According to DFT (PBEsol), Rb2CN2 (space group C2/m, monoclinic) has a θD^el of 212.9 K.
According to DFT (PBEsol), GaAl3N3P (space group Amm2) has a θD^el of 666.1 K.
At the HSE06 hybrid DFT level, ZrNb2Mo (space group P4/mmm) shows a θD^el of 324.9 K.
At the DFT (PBEsol) level, ScRhPt2 intermetallic (space group P4/mmm, tetragonal) shows a θD^el of 376.1 K.